* SiO₂ (amorphous, 4.1 surface OH per nm²), Cl atom (in C3H7ClSi; bonded to Si; accepting an H bond from O) of the adsorbed product of the step O-H* + O-Si(nPr)Cl2* → (O)2Si(nPr)Cl* + HCl (earlier: Si(nPr)Cl3 binds at O-H and loses Cl as HCl), surface concentration Γ = 0.69 nm⁻²: r2SCAN+rVV10 (remark: one small patch, and a learned potential made the glass; the surface is metastable, as it has a lower form; the product may have lower forms) bond length Cl-Si 2.05 Å, hydrogen-bond length from H to its acceptor (accepted from O) 2.40 Å, height above the adsorbate-free surface's top heavy atom 1.2 Å
* one Co adatom on free-standing monolayer h-BN with a Stone-Wales defect, deposited from above, final relaxed position: r2SCAN+rVV10 (remark: this method missed its lab check; the atom heals the defect) height above the sheet's mid-plane 2.17 Å
* the gas-phase dissociation MoOF3 → MoF3 + O: r2SCAN-D4//ωB97X-D3(BJ) (remark: not checked against measurements) bond dissociation energy at 0 K 6.26 eV
* asymmetric Σ3 [1-10] tilt grain boundary with (55-4)/(-1-18) boundary planes in fcc Cu: LAK + Landauer transport (remark: the same calculation in r2SCAN missed its lab check) specific resistance 0.121 fΩ m², mean electron reflection probability 11.9 %, Landauer conductance per area 0.9841 ×10¹⁵ S/m²
* amorphous Ta₂O₅ surface bearing 4.7 OH groups per nm², reaction O-HfCl3* + H2O → O-HfCl2(OH)* + HCl (co-reactant's ligand exchange; following O-H* + HfCl4 → O-HfCl3* + HCl; the grafted Hf is bonded to two O and one OH of the surface), surface cell area 1.27 nm²: r2SCAN+rVV10 (remark: not checked against measurements; one patch of a glass that a learned potential made; other bonds change too) reaction energy (from the separated reactants to the separated products) 0.34 eV, reaction energy (from the separated reactants to the adsorbed products, before desorption) -0.16 eV, desorption energy of the gaseous product 0.50 eV
* amorphous phase of In-Ga-Zn-O with 10:1:1 cation stoichiometry, H atom (neighbours In at 1.98 Å (which has 5 O), In at 2.01 Å (5 O); nearest O at 2.44 and 2.48 Å) at interstitial H (charge -1; as H on metal; nearest metals In at 2.0 Å, In at 2.0 Å, In at 2.5 Å, In at 3.0 Å and Zn at 3.1 Å): DFT-r2SCAN (remark: such values missed their lab check, which had only other elements; a learned potential made the glass; usually not the lowest form at this charge; the sign means little, as η is near 1) quadrupole coupling C_Q of ²H 0.029 MHz, field-gradient asymmetry η 0.92
* polar orthorhombic (Pca21) Hf0.5Zr0.5O2 with Ge on 6.25% of the cation sites, (111) film at -2% biaxial strain, one quasi-random Hf15Zr15Ge2O64 cell, lowest unconstrained path found for polarization reversal in 32 formula units: HSE06 on r2SCAN+rVV10 geometries calculated band gap (at the transition state) 5.57 eV
* pristine W(110), ordered monolayer of the carboxylic acid C12H24O2 (R-COOH → RCOO* + ½ H2, R = undecyl), molecular coverage 3.54 nm⁻², 1 per periodic cell: optB88-vdW on rev-vdW-DF2 geometries (remark: not checked against measurements; a carboxylate has bent over, and binds through its carbon too) reaction energy per molecule (from the uncoated surface and the gas, negative if favourable) -3.51 eV
* single-crystal ruthenium with (0001) surface orientation: RPBE work function 4.85 eV
* the aqueous cleavage of the Si-N bond of Si(NHSiH3)(OSiH3)(OH)-NHSiH3 (a cluster model of silicon oxynitride) by F⁻, 3 further explicit waters, etchant at 1 mol/L, associative path: PBE0-D3(BJ)/SMD//B3LYP-D4 (remark: this method missed its lab check; the change with temperature is unreliable; ωB97M-V's Si-N barriers are far below those from measured etch rates) log10 of the Eyring rate per bond in s⁻¹ (80 °C, 1 mol/L of etchant) 1.2
* F occupying the oxygen site in a-Ga₂O₃, O site, d(Ga–O) = 1.83, 1.91, 1.92 Å in the defect-free cell, E_F = E_CBM, chemical potentials from ½F₂ and ½O₂: DFT-HSE06 (remark: a learned potential made the glass; not checked against measurements; one site in one model) formation energy (charge +1) 0.75 eV
* uncovered (110) surface of TiO₂ in the rutile structure, etch step COF2(g) → COF (on 1 O) + F (on 1 Ti) (COF2 breaking its C-F bond), surface unit cell of 1.15 nm²: RPBE//r2SCAN+rVV10 (remark: not checked against measurements; sensitive to the slab's thickness) activation barrier (from the adsorbed state) 0.92 eV, transition-state energy (relative to the separated reactants) 0.95 eV, reverse barrier 1.87 eV, overall barrier (largest rise from any state to a later one) 0.95 eV